Calculated properties

Compound	Case	Theory	Remark	E$_t$ − E$_v$ (+3/+2), ZnO [eV]
Sn on Zn's site with added H near the interface of amorphous Al2O3 on ZnO(11-20)	2.3 Å into the ZnO from interface 1	TASK	one site in one model; one charge is only metastable; the same calculation in HSE06 missed its lab check	2.26